Computed values

| Formula | Case | Theory | Remark | Result |
|---|---|---|---|---|
| (101)-oriented alpha-cristobalite SiO2 with 4.9 Q3 Si-OH surface sites per nm² | band of the antisymmetric deformation of CH3 bonded to N (mixed with the umbrella of CH3 bonded to N; 12 modes per cell) at the reacting site after the step La-O-H* + Hf(NMe2)4 → La-O-Hf(NMe2)3* + HNMe2 (earlier: LaCp3 binds at O-H and loses Cp as CpH, then H2O replaces the grafted group's Cp with OH, releasing CpH (twice)), cell area 1.6 nm² | DFT-PBEsol | such values missed their lab check in r2SCAN+rVV10; another conformer than in r2SCAN+rVV10; other bonds also changed, which the equation doesn't show; the product may have lower forms | harmonic wavenumber (intensity-weighted mean) 1416 cm-1 |
| OH-covered monoclinic HfO2(-111) (2.3 terminal OH nm⁻², 2.3 bridging OH nm⁻²) | gain peak (mostly the symmetric C-H stretch of CH3 bonded to C) in the infrared difference spectrum (after less before, reacting groups only, field normal to the surface, 20 cm-1 line width) of the step O-H* + AlEt3 → O-AlEt2* + C2H6, cell area 1.3 nm² | r2SCAN+rVV10 | such values missed their lab check in r2SCAN+rVV10; the product may have lower forms | harmonic wavenumber 2973 cm-1 |
| β-Si3N4(0001) with NH2 and NH coverages of 6.0 and 6.0 nm⁻² | loss peak (mostly the N-H stretch of weakly hydrogen-bonded NH bonded to two Si) in the infrared difference spectrum (after less before, reacting groups only, field normal to the surface, 20 cm-1 line width) of the step N-H* + SiCl4 → N-SiCl3* + HCl, cell area 1.5 nm² | r2SCAN+rVV10 | such values missed their lab check in r2SCAN+rVV10; the product may have lower forms | harmonic wavenumber 3395 cm-1 |
| pristine Ru(0001) slab | band of the antisymmetric W-F stretch of F bonded to Ru and W (the lower in wavenumber of 2 such; one mode per cell) at the reacting site after the step WF6 → WF5* + F*, cell area 1.0 nm² | rev-vdW-DF2 | such values missed their lab check in r2SCAN+rVV10; the product may have lower forms | harmonic wavenumber 392 cm-1 |
| H-passivated Si(001)-2×1 | gain peak (mostly the Si-H stretch of SiH bonded to two Si and Sn) in the infrared difference spectrum (after less before, reacting groups only, field normal to the surface, 20 cm-1 line width) of the step H* + H* → H2(g) (at neighbouring atoms of two dimers in one row (Si-H and Sn-H)), cell area 2.4 nm² | r2SCAN+rVV10 | the product may have lower forms | harmonic wavenumber 2134 cm-1 |